First-principles data

1. the reaction Zn(C2H5)F* → Zn(C2H5)* + F* on Mo(110): rev-vdW-DF2 (remark: this method missed its lab check; no saddle, as the path falls straight to the products; the top lies below the separated reactants or products) barrier along the proposed path, relative to the adsorbed reactant -0.07 eV, energy of the highest point on the proposed path relative to the gas-phase reactant -1.89 eV